DFT results

We ran r2SCAN on orthorhombic Ga6Co5Mn(001) surface (space group Immm, no. 71) and found that its surface energy is 1.4 J/m².